Computed values

formula & symmetry & case & functional & remark & result & observed \\
\hline
InTe (indium monotelluride) & I4/mcm, no. 140 & point defect V(In)⁰ (10-fold site), In-rich limit, 32-atom supercell & PET-MAD-S 1.6 (machine-learned potential) & - & energy of formation 0.4 eV & - \\
ordered In0.5Ga0.5Te & P2/m, no. 10 & point defect In(Ga)⁰ (site 1 of 2), pure-element reservoirs, 24-atom supercell & DFT-PBE & - & energy of formation -0.1 eV & - \\
Sr2GaVO6 & Fm-3m & - & DFT-PBE & - & theoretical largest energy gap near the Fermi level 1.423 eV; theoretical energy of the lowest unoccupied state relative to the highest occupied state 1.423 eV & - \\
TlSe (thallium monoselenide) & I4/mcm, no. 140 & (101) slab, 10.3 Å thick & HSE03 & doubtful: the cells may differ in a second way, such as a distortion that only some of them made, so their differences needn't come from the stated change & theoretical energy gap 1.0 eV & bulk TlSe (tetragonal, I4/mcm): band gap 0.75 eV \\
Ta2GaC & - & (10-10) slab, ~8 Å thick, indexed on the ordered crystal's axes, outermost Ga replaced by Mg & DFT-PBEsol & - & electronic DOS in a window of about ±0.2 eV centered on the Fermi energy 0.585 states/eV per atom & - \\
ferroelectric lithium niobate (11-20) surface & R3c, no. 161 & 10.3 Å thick & DFT-PBEsol & - & conduction band minimum below the vacuum level 3.9 eV & LiNbO3 (R3c): electron affinity 1.5 eV \\
zinc blende copper(I) chloride (110) surface & F-43m, no. 216 & 16.9 Å thick & DFT-PBEsol & - & γ_surf -0.2 J/m² & - \\
RhPd2 & P-3m1, no. 164 & point defect Rh(Pd)⁰, supercell of 27 atoms & DFT-r2SCAN & - & electronic DOS in a window of about ±0.4 eV centered on the Fermi energy 1.639 states/eV per atom & - \\